orthorhombic yttrium hafnate (Y2Hf2O7) (Amm2) | hybrid DFT (HSE06) | calculated band gap: 4.5 eV
trigonal rubidium hexafluorostannate(IV) (Rb2SnF6) (P-3m1) | r2SCAN0 | net magnetic moment: 0.0 μB/atom